## Zr2TiSnN4Cl4 (space group Fmm2)
PBE+rVV10L results
remark: doubtful: it includes the strain energy of another functional's geometry
ΔE_mix vs. Pmm2 ZrTiN2Cl2 and Pmm2 ZrSnN2Cl2: 0.792 meV/atom